Calculated properties

| Compound | System | Theory | Remark | Result |
|---|---|---|---|---|
| rutile TiO2/HfO2 (101) superlattice | stress-free stack of alternating 2- and 1-cation-plane slabs, P21/c, ideal rutile coordinate system, evaluated for one domain at 0 K and constant strain | PBEsol | the same calculation in r2SCAN+rVV10 missed its lab check; the rutile cell can't hold a distortion that may lower it; undoped rutile TiO2 comes out much too soft | ⟨ε_s⟩ 192; static dielectric constant along the stacking direction 90.9; static dielectric constant along a 114; zero-frequency dielectric constant for E ∥ b 320; static dielectric constant along c 141 |
| monoclinic (P21/c) Hf0.75Zr0.25O2 with uncompensated vacancies on 6.25% of the O sites | stress-free, one quasi-random Hf24Zr8O60 cell | PBEsol | not checked against measurements | orientationally averaged static dielectric constant, clamped cell 19.7; tr(ε_∞)/3 6.09; lowest principal low-frequency permittivity at constant strain, electronic plus ionic 16.3; middle principal static relative permittivity at fixed strain 20.1; largest principal low-frequency dielectric constant, clamped (fixed strain) 22.8 |
| monoclinic (P21/c) ZrO2 with Mg on 3.12% of the cation sites and compensating vacancies on 1.56% of the O sites | clamped to the polar phase's (001) plane at -3% biaxial strain, in its own lowest orientation, one quasi-random Zr31MgO63 cell | LDA | not checked against measurements | orientationally averaged static dielectric constant, clamped cell 17.9; clamped static out-of-plane κ for the long axis along the film normal and the 2-fold axis in the film plane 15.5; tr(ε_∞)/3 5.26; lowest principal low-frequency permittivity at constant strain, electronic plus ionic 15.4; middle principal static relative permittivity at fixed strain 18.7; largest principal low-frequency dielectric constant, clamped (fixed strain) 19.7 |
| monoclinic ZrO2 (P21/c) alloyed with Sc and Ta at 3.12% and 3.12% of the metal sites, respectively | zero external stress, random alloy modelled by one Zr30ScTaO64 SQS | PBEsol | - | orientationally averaged static dielectric constant, clamped cell 20.8; lowest principal low-frequency permittivity at constant strain, electronic plus ionic 16.9; middle principal static relative permittivity at fixed strain 21.7; largest principal low-frequency dielectric constant, clamped (fixed strain) 23.7 |
| tetragonal P42/nmc phase of Hf0.5Zr0.5O2 with Gd (3.12% of cation sites) and Ga (3.12% of cation sites), charge-balanced by vacancies on 1.56% of the O sublattice | zero external stress, random alloy modelled by one Hf15Zr15GdGaO63 SQS | r2SCAN | the same calculation in r2SCAN+rVV10 missed its lab check; the tetragonal cell is distorted, and is tetragonal only on average | orientationally averaged static dielectric constant, clamped cell 43.5; lowest principal low-frequency permittivity at constant strain, electronic plus ionic 19.4; middle principal static relative permittivity at fixed strain 42.3; largest principal low-frequency dielectric constant, clamped (fixed strain) 68.9 |
| P42/nmc ZrO2 containing 6.25 cation% Sn and non-compensating O vacancies on 3.12% of the O sublattice | zero external stress, random alloy modelled by one Zr30Sn2O62 SQS | LDA | the same calculation in r2SCAN+rVV10 missed its lab check | orientationally averaged static dielectric constant, clamped cell 39.7; lowest principal low-frequency permittivity at constant strain, electronic plus ionic 21.5; middle principal static relative permittivity at fixed strain 45.3; largest principal low-frequency dielectric constant, clamped (fixed strain) 52.3 |
| tetragonal (P42/nmc) ZrO2:Be with Be at a cation-site fraction of 3.12% and compensating V_O at an O-site fraction of 1.56% | in-plane lattice fixed to the polar phase's (001) plane at -2% biaxial strain, most stable orientation of this phase, one Zr31BeO63 special quasirandom structure | r2SCAN | the same calculation in r2SCAN+rVV10 missed its lab check | orientationally averaged static dielectric constant, clamped cell 40.2; static permittivity normal to the film at fixed strain, with its fourfold axis in the film's plane 53.5; lowest principal low-frequency permittivity at constant strain, electronic plus ionic 19.4; middle principal static relative permittivity at fixed strain 44.0; largest principal low-frequency dielectric constant, clamped (fixed strain) 57.1 |
| Hf0.5Zr0.5O2 in the tetragonal P42/nmc phase with 12.5% lanthanum and 12.5% tantalum substitution on the cation sublattice | zero external stress, random alloy modelled by one Hf12Zr12La4Ta4O64 SQS | HSE06 | the same calculation in r2SCAN+rVV10 missed its lab check; the tetragonal cell is distorted, and is tetragonal only on average | orientationally averaged static dielectric constant, clamped cell 28.6; lowest principal low-frequency permittivity at constant strain, electronic plus ionic 20.2; middle principal static relative permittivity at fixed strain 30.7; largest principal low-frequency dielectric constant, clamped (fixed strain) 34.9 |
| MgO in the rock-salt structure with Be occupying 2 of the 16 Mg sites in the cell | lowest arrangement found, stress-free, space group Cc, pseudocubic axes a ≤ b ≤ c, single domain at 0 K and fixed strain | PBEsol | the same calculation in r2SCAN+rVV10 missed its lab check; r2SCAN+rVV10 misses the rise in permittivity seen in real (Be,Mg)O films | ⟨ε_s⟩ 10.2; static dielectric constant along a 10.2; zero-frequency dielectric constant for E ∥ b 10.3; static dielectric constant along c 10.1 |
| Ge-substituted Pca2₁ Hf0.5Zr0.5O2, 6.25% of cation sites | (111) epitaxial film, +2% biaxial strain, alloy modeled by one Hf15Zr15Ge2O64 SQS | r2SCAN+rVV10 | not checked against measurements | orientationally averaged static dielectric constant, clamped cell 27.8; static relative permittivity ε_r along the film normal at constant strain 27.7; tr(ε_∞)/3 4.82; long-axis (a) static dielectric constant, strain-clamped 19.9; constant-strain static dielectric constant, b-axis component 30.4; low-frequency dielectric constant along [001], the polar axis, at constant strain 33.2 |
| monoclinic ZrO2 (P21/c) alloyed with La and Ta at 6.25% and 6.25% of the metal sites, respectively | zero external stress, random alloy modelled by one Zr28La2Ta2O64 SQS | LDA | - | orientationally averaged static dielectric constant, clamped cell 20.7; lowest principal low-frequency permittivity at constant strain, electronic plus ionic 16.7; middle principal static relative permittivity at fixed strain 21.8; largest principal low-frequency dielectric constant, clamped (fixed strain) 23.7 |
| P21/c monoclinic phase of ZrO2 with Si dopants occupying 6.25% of cation sites | in-plane lattice fixed to the polar phase's (001) plane at -2% biaxial strain, most stable orientation of this phase, one Zr30Si2O64 special quasirandom structure | r2SCAN | not checked against measurements; the monoclinic phase is strongly distorted | orientationally averaged static dielectric constant, clamped cell 19.4; clamped static out-of-plane κ for the long axis along the film normal and the 2-fold axis in the film plane 17.6; tr(ε_∞)/3 4.74; lowest principal low-frequency permittivity at constant strain, electronic plus ionic 16.8; middle principal static relative permittivity at fixed strain 18.6; largest principal low-frequency dielectric constant, clamped (fixed strain) 22.8 |
| rutile TiO2 with 3 Ti replaced by Ge in a supercell of 8 formula units | one quasi-random cell, stress-free, space group C2/m, the ideal rutile cell's axes a ≤ b, single domain at 0 K and fixed strain | r2SCAN+rVV10 with PBEsol's Born charges and ε∞ | this method missed its lab check; undoped rutile TiO2 comes out much too soft | ⟨ε_s⟩ 52.4; static dielectric constant along a 56.7; zero-frequency dielectric constant for E ∥ b 56.7; static dielectric constant along c 43.6 |
| 8-formula-unit perovskite SrTiO3 cell containing 2 In in place of Ti and 1 vacant O site | most favorable arrangement found, cell and ions relaxed, space group P1, pseudo-cubic axes with a ≤ b ≤ c, monodomain fixed-strain response at 0 K | LDA | the same calculation in r2SCAN+rVV10 missed its lab check; the cell is polar, so this may be a frozen ferroelectric's response; omits the quantum motion that keeps real SrTiO3 non-polar | ⟨ε_s⟩ 83.0; static dielectric constant along a 96.9; zero-frequency dielectric constant for E ∥ b 90.0; static dielectric constant along c 62.2 |
| (Ga, Ta) co-doped rutile TiO2 with 3 Ga and 3 Ta on Ti sites in 8 formula units | one quasi-random cell, stress-free, space group Imm2, the ideal rutile cell's axes a ≤ b, single domain at 0 K and fixed strain | r2SCAN+rVV10 with PBEsol's Born charges and ε∞ | this method missed its lab check; undoped rutile TiO2 comes out much too soft | ⟨ε_s⟩ 46.4; static dielectric constant along a 54.0; zero-frequency dielectric constant for E ∥ b 54.0; static dielectric constant along c 31.3 |
| Y-substituted m-phase HfO2 (P21/c) with an Y cation fraction of 6.25% and a compensating O-vacancy fraction of 1.56% | in-plane lattice fixed to the polar phase's (001) plane at -3% biaxial strain, most stable orientation of this phase, one Hf30Y2O63 special quasirandom structure | LDA | not checked against measurements | orientationally averaged static dielectric constant, clamped cell 16.4; clamped static out-of-plane κ for the long axis along the film normal and the 2-fold axis in the film plane 14.3; tr(ε_∞)/3 4.98; lowest principal low-frequency permittivity at constant strain, electronic plus ionic 14.1; middle principal static relative permittivity at fixed strain 17.0; largest principal low-frequency dielectric constant, clamped (fixed strain) 18.1 |